## Pb(001) on LiNbO3(11−20) (lithium niobate structure)
r²SCAN+rVV10 results
spacing: 2.65 Å

## Au(001) in contact with MgF2(110)
r²SCAN+rVV10 results
spacing: 2.20 Å

## Ta(110) in contact with AlF3(11−20)
r²SCAN+rVV10 results
spacing: 2.17 Å

## TiAl(101) in contact with tetragonal zirconia-type HfO2(101)
r²SCAN+rVV10 results
spacing: 1.17 Å

## Sb(0001) in contact with corundum-type Al2O3(01−12)
r²SCAN+rVV10 results
spacing: 2.70 Å

## Li(110) in contact with Hf-terminated SrHfO3(101)
r²SCAN+rVV10 results
spacing: 1.77 Å

## Ir(111) in contact with Ta2O5(100)
r²SCAN+rVV10 results
spacing: 2.05 Å

## TiN(001) in contact with corundum-type Al2O3(01−12)
r²SCAN+rVV10 results
spacing: 2.16 Å

## Ru(0001) in contact with MgTiO3(0001)
r²SCAN+rVV10 results
spacing: 2.20 Å

## NiAl(110) on AlF3(11−20) (rhombohedral trifluoride structure)
r²SCAN+rVV10 results
spacing: 2.02 Å

## Ir(001) in contact with SrO(001)
r²SCAN+rVV10 results
spacing: 2.29 Å

## Rh(111) in contact with La2SiO5(−101)
r²SCAN+rVV10 results
spacing: 2.00 Å

## Pb(111) in contact with rock salt-type TaN(001)
r²SCAN+rVV10 results
spacing: 2.75 Å

## Au(111) in contact with CaO(001)
r²SCAN+rVV10 results
spacing: 2.79 Å

## Rh(001) on MgCO3(10−14) (calcite structure)
r²SCAN+rVV10 results
spacing: 2.03 Å

## Cu(001) on Sr-ended SrHfO3(101) (orthorhombic perovskite structure)
r²SCAN+rVV10 results
spacing: 2.31 Å